DFT results

clean (010) surface of β-Ga2O3, surface Ga atom (bonded to 3 O, and to O of the adsorbate; 0.2 Å below the adsorbate-free surface's top heavy atom) beside intact adsorbed hexafluoroacetylacetone (enol), surface concentration Γ = 0.73 nm⁻² | r²SCAN on r²SCAN+rVV10 geometries (remark: the surface is metastable, as it has a lower form; at best metastable, as a reacted form is lower; a bond of the surface opens) | Ga Bader charge (ground state) 1.87 e | final-state partial charge on Ga from Bader analysis, including the charge of the core hole 2.26 e
CH3OH(ads) → CH2OH(ads) + H(ads) on Rh(211) at a Cl precoverage of 5.6 nm⁻², slab area 1.07 × 10⁻¹⁴ cm² per cell | RPBE//rev-vdW-DF2 (remark: the barrier may be too high, as the path starts above the reactants' lowest state; any barrier to entering the layer is left out) | energy of the activated complex relative to the reactant in the gas phase 0.95 eV
SiH2Cl2 on H-terminated 4H-SiC(000-1), all top-layer C dangling bonds capped by H, molecular adsorption, coverage 1.02 nm⁻² | r²SCAN+rVV10 | minimum nonbonded Cl(ads)···H(surf) distance 3.00 Å | largest Δr(Si–Cl) upon adsorption 0.002 Å | largest Δr(Si–H) upon adsorption 0.000 Å
amorphous phase of Ni60Al15C25, melt-quench amorphous model, starting magnetic order ferromagnetic | DFT-PBEsol (remark: some light atoms bonded to each other; a learned potential made the glass) | mean site moment size 0.00 μB | maximum absolute atomic magnetic moment 0.00 μB
one Mg atom on free-standing monolayer 1H-WSe2 with two neighbouring empty Se columns | rev-vdW-DF2 on r²SCAN+rVV10 geometries (remark: not checked against measurements; a trap on the path costs more to leave; leaving the opening costs more) | out-of-plane migration barrier through the layer from the landing site 1.60 eV
a free-standing (101) film of 8 cation layers cut from polar orthorhombic (Pca21) HfO2, polar axis c, with 1 × (O replaced by 2 Cl) on each face per 36 Å² cell | r²SCAN+rVV10 (remark: not checked against measurements; it may have no barrier to the lower form; only metastable; the k-mesh can miss a band edge) | electron affinity from the bulk CBM at the positive polar surface 2.89 eV | depth of the bulk conduction band minimum below the vacuum level of the negative polar face 4.95 eV
C54-TiSi2(001), restructured from the clean surface, after adsorbing 11.5 S per nm², removal of one surface atom as SiS(g), periodic surface cell, 1.57 nm² in area | RPBE//r²SCAN+rVV10 (remark: not checked against measurements; a rebuilt layer, which a real surface needn't reach; an upper bound) | E_removal (easiest site found, any ligands from the surface) 2.03 eV
an In dangling bond (backed by two P and one O) near the interface of Al2O3 on In-terminated InP(001), 0.4 Å into the InP from interface 2, the lower cation-terminated (001) face of InP against Al2O3, total charge 0, reaction: In-H + H′2 → In-H′ + HH′ | hybrid DFT (HSE06) (remark: one path at one site in one model; the products have a lower arrangement; not checked against measurements) | energy of the reaction end point, taking the isolated charge-neutral passivated site plus H2(g) as zero 0.37 eV